Calculated properties

Crystal  Case  Functional  Remark  Isotropic ⁶⁹Ga hyperfine coupling a [MHz]  Axial ⁶⁹Ga hyperfine coupling b (A∥ = a + 2b) [MHz]
GaN (gallium nitride)  Re incorporated on the Ga sublattice, charge +3, spin 1/2, about Cs symmetry, nucleus: Ga with 4 N at 1.91 to 2.08 Å, 3.25 Å from the atom with the most spin, mean of 2 alike  r2SCAN on HSE06 geometries  the isotropic part lacks core polarization; in a test radical the isotropic part was over 25% off the all-electron value  75.0  6.18